We ran PBE on tetragonal GaMn₃ (remark: doubtful: it includes the strain energy of another functional's geometry) and found that its heat of formation is -0.11 eV atom⁻¹.

We ran PBEsol on CLi₄O₆Ti (C2) and found that its heat of formation is -2.23 eV atom⁻¹.

When CdBr₂ (cadmium dibromide) (P3̄m1) is calculated with SevenNet-l3i5+D3(BJ) (machine-learned potential), the heat of formation is -1.07 eV atom⁻¹. Experiment gives CdBr2 (hexagonal) a formation enthalpy of -1.092 eV/atom (298 K).

We ran PBE+U on AgSnFe2F9 (C2/c) and found that its heat of formation is -2.42 eV atom⁻¹.